Simulation summary

r²SCAN gives MgAu5 (C2/m) a mean Bader basin volume (Mg) of 5.6 Å³ and a mean Bader basin volume (Au) of 19.8 Å³.

r2SCAN+rVV10 predicts that SrHfS3 (C2/m) has a mean Bader basin volume (Sr) of 18.5 Å³, a mean Bader basin volume (Hf) of 12.3 Å³ and a mean Bader basin volume (S) of 29.9 Å³.

r²SCAN predicts that Mg$_{6}$PdPt (R-3m) has a mean Bader basin volume (Mg) of 6.9 Å³, a mean Bader basin volume (Pd) of 48.6 Å³ and a mean Bader basin volume (Pt) of 51.5 Å³.

r2SCAN+rVV10 predicts that La$_{2}$YTe$_{4}$ (I-42d) has a mean Bader basin volume (La) of 23.1 Å³, a mean Bader basin volume (Y) of 17.2 Å³ and a mean Bader basin volume (Te) of 38.4 Å³.

r²SCAN predicts that Sr$_{3}$ZnPtO$_{6}$ (R-3c) has a mean Bader basin volume (Sr) of 16.0 Å³, a mean Bader basin volume (Zn) of 10.6 Å³, a mean Bader basin volume (Pt) of 11.8 Å³ and a mean Bader basin volume (O) of 13.2 Å³.

r2SCAN+rVV10 predicts that C$_{12}$H$_{12}$O$_{6}$P$_{2}$ (P2$_{1}$/c) has a mean Bader basin volume (C) of 10.9 Å³, a mean Bader basin volume (H) of 4.2 Å³, a mean Bader basin volume (P) of 3.4 Å³ and a mean Bader basin volume (O) of 17.5 Å³.

r²SCAN gives CaRh$_{2}$Ge (P6$_{3}$/mmc) a mean Bader basin volume (Ca) of 13.2 Å³, a mean Bader basin volume (Rh) of 20.5 Å³ and a mean Bader basin volume (Ge) of 15.2 Å³.

r²SCAN gives SrPdZn$_{6}$ (P4/mmm) a mean Bader basin volume (Sr) of 19.3 Å³, a mean Bader basin volume (Pd) of 20.6 Å³ and a mean Bader basin volume (Zn) of 18.5 Å³.

r2SCAN+U predicts that Na$_{5}$LiNi$_{2}$(CO$_{3}$)$_{2}$(PO$_{4}$)$_{2}$ (Pm) has a mean Bader basin volume (Na) of 8.2 Å³, a mean Bader basin volume (Li) of 3.7 Å³, a mean Bader basin volume (Ni) of 9.4 Å³, a mean Bader basin volume (C) of 3.5 Å³, a mean Bader basin volume (P) of 2.8 Å³ and a mean Bader basin volume (O) of 15.4 Å³.

r²SCAN gives Ni$_{4}$Pt$_{7}$ (P-1) a mean Bader basin volume (Ni) of 10.3 Å³ and a mean Bader basin volume (Pt) of 16.0 Å³.

r2SCAN+rVV10 gives C$_{13}$H$_{11}$ClN$_{2}$OPt (P-1) a mean Bader basin volume (N) of 10.9 Å³, a mean Bader basin volume (H) of 6.5 Å³, a mean Bader basin volume (Pt) of 21.2 Å³, a mean Bader basin volume (C) of 9.7 Å³, a mean Bader basin volume (O) of 14.3 Å³ and a mean Bader basin volume (Cl) of 31.8 Å³.

r2SCAN+rVV10 gives RbSiTe$_{3}$ (P-1) a mean Bader basin volume (Rb) of 30.2 Å³, a mean Bader basin volume (Si) of 15.9 Å³ and a mean Bader basin volume (Te) of 45.7 Å³.

r²SCAN gives α-AgSO4 (C2/c) a mean Bader basin volume (Ag) of 17.1 Å³, a mean Bader basin volume (S) of 3.5 Å³ and a mean Bader basin volume (O) of 14.5 Å³.

r2SCAN+rVV10 gives Cs2HgSnI4 (C2/m) a mean Bader basin volume (Cs) of 38.5 Å³, a mean Bader basin volume (Hg) of 42.3 Å³, a mean Bader basin volume (Sn) of 26.1 Å³ and a mean Bader basin volume (I) of 51.9 Å³.

r²SCAN gives Ag$_{3}$In(IO$_{3}$)$_{6}$ (P-1) a mean Bader basin volume (Ag) of 21.0 Å³, a mean Bader basin volume (In) of 11.5 Å³, a mean Bader basin volume (I) of 15.9 Å³ and a mean Bader basin volume (O) of 14.9 Å³.

r²SCAN gives HfPd$_{5}$Ge (P4/mmm) a mean Bader basin volume (Hf) of 12.4 Å³, a mean Bader basin volume (Pd) of 17.3 Å³ and a mean Bader basin volume (Ge) of 13.2 Å³.